tetragonal Cd₂SnF₆ (space group I4/mmm), (100) facet, 5.9 Å film by GGA-PBE -> mean NN distance 2.321 Å, z_max − z_min of the slab's atomic positions 3.964 Å, smallest interatomic separation 2.278 Å
VB₂, film, in (112̄0) orientation,, about 8 Å thick, with Cr for the outermost V by GGA-PBE -> mean NN distance 1.897 Å, height difference Δz between the highest and lowest atoms 6.067 Å, separation between a replacement atom and the closest atom in the rest of the thin film 2.181 Å
B2 AlIr (space group Pm3̄m), (110) facet, 4.2 Å film by GGA-PBEsol -> mean NN distance 2.583 Å, z_max − z_min of the slab's atomic positions 2.213 Å, smallest interatomic separation 2.583 Å
trigonal Sn₃CGe₂ (space group P3m1), (112̄0) facet, 8.1 Å film by GGA-PBEsol -> mean NN distance 2.401 Å, z_max − z_min of the slab's atomic positions 7.349 Å, smallest interatomic separation 2.098 Å
rock-salt PbSe, (110) facet, 6.5 Å film by GGA-PBE -> mean NN distance 3.027 Å, z_max − z_min of the slab's atomic positions 4.211 Å, smallest interatomic separation 3.009 Å
FeCo, (110) film, about 10 Å thick, with Ru for the outermost Co by GGA-PBEsol -> mean NN distance 2.426 Å, height difference Δz between the highest and lowest atoms 8.252 Å, separation between a replacement atom and the closest atom in the rest of the thin film 2.434 Å
PtTiS₃Te, two-dimensional crystal by GGA-PBEsol -> mean NN distance 2.392 Å, height difference Δz between the highest and lowest atoms 3.252 Å, a-axis lattice constant 3.470 Å, unit cell dimension b 5.900 Å, average distance between S and its 3 nearest neighbours 2.395 Å
MgZnF4 (space group Cmmm), (100) surface, 6.7 Å film by GGA-PBE -> mean NN distance 1.979 Å, z_max − z_min of the slab's atomic positions 6.182 Å, smallest interatomic separation 1.907 Å
rock-salt ZrN (space group Fm-3m), (001) surface, 6.8 Å film by r²SCAN -> mean NN distance 2.230 Å, z_max − z_min of the slab's atomic positions 4.744 Å, smallest interatomic separation 2.159 Å
HfV3 (space group Cmmm), (010) surface, 9.2 Å film by GGA-PBEsol -> mean NN distance 2.546 Å, z_max − z_min of the slab's atomic positions 7.610 Å, smallest interatomic separation 2.446 Å
monoclinic Al₂B₃P₅ (space group Cm), (010) facet, 5.1 Å film by GGA-PBEsol -> mean NN distance 2.012 Å, z_max − z_min of the slab's atomic positions 4.371 Å, smallest interatomic separation 1.898 Å
orthorhombic W₂Nb (space group Fmmm), (010) facet, 9.1 Å film by GGA-PBE -> mean NN distance 2.730 Å, z_max − z_min of the slab's atomic positions 6.886 Å, smallest interatomic separation 2.697 Å
alpha-quartz GeO₂ (space group P3₂21), (0001) facet, 7.6 Å film by GGA-PBEsol -> mean NN distance 1.756 Å, z_max − z_min of the slab's atomic positions 5.540 Å, smallest interatomic separation 1.727 Å
Ga2PAs (space group R3m), (11-20) surface, 5.8 Å film by LDA -> mean NN distance 2.354 Å, z_max − z_min of the slab's atomic positions 4.474 Å, smallest interatomic separation 2.301 Å
trigonal HfSbCl (space group P3m1), two-dimensional crystal, 2 layers by PBE+D3(BJ) -> mean NN distance 2.737 Å, height difference Δz between the highest and lowest atoms 11.75 Å, average interlayer spacing 7.580 Å
Zr4CN3 (space group C2/m), (010) surface, 8.1 Å film by GGA-PBEsol -> mean NN distance 2.181 Å, z_max − z_min of the slab's atomic positions 6.494 Å, smallest interatomic separation 2.135 Å
tetragonal PbMgO₂ (space group P4/nmm), (100) facet, 9.6 Å film by GGA-PBE -> mean NN distance 2.101 Å, z_max − z_min of the slab's atomic positions 9.099 Å, smallest interatomic separation 1.892 Å
fluorite-type CoSi₂, (111) facet, 18.4 Å film by GGA-PBEsol -> mean NN distance 2.291 Å, z_max − z_min of the slab's atomic positions 16.67 Å, smallest interatomic separation 2.268 Å
orthorhombic TiGeSi (space group Fdd2), (100) facet, 6.1 Å film by GGA-PBEsol -> mean NN distance 2.513 Å, z_max − z_min of the slab's atomic positions 5.112 Å, smallest interatomic separation 2.467 Å
Mn2Co (space group Fmmm), (001) surface, 12.0 Å film by GGA-PBEsol -> mean NN distance 2.386 Å, z_max − z_min of the slab's atomic positions 9.999 Å, smallest interatomic separation 2.378 Å
Nb, (001) facet, 14.7 Å film by GGA-PBEsol -> mean NN distance 2.779 Å, z_max − z_min of the slab's atomic positions 12.77 Å, smallest interatomic separation 2.728 Å
ThCr2Si2-type Co₂SrP₂, (101) facet, 7.1 Å film by GGA-PBEsol -> mean NN distance 2.329 Å, z_max − z_min of the slab's atomic positions 6.013 Å, smallest interatomic separation 2.107 Å
CoZnTe2 (space group P-3m1), (10-10) surface, 10.9 Å film by GGA-PBEsol -> mean NN distance 2.579 Å, z_max − z_min of the slab's atomic positions 9.701 Å, smallest interatomic separation 2.520 Å
trigonal In₃PAs₂ (space group P3m1), (112̄0) facet, 6.5 Å film by GGA-PBE -> mean NN distance 2.616 Å, z_max − z_min of the slab's atomic positions 4.901 Å, smallest interatomic separation 2.544 Å